With r²SCAN, we obtain for MnRhIr2 in I4/mmm a principal EFG component V_zz at the Ir site of 3.78 ×10²¹ V/m², an EFG asymmetry (Ir) of 0.00, a size of the Ir NMR quadrupolar coupling C_Q of 74.6 MHz and a highest pure quadrupole resonance frequency of iridium of 37.3 MHz.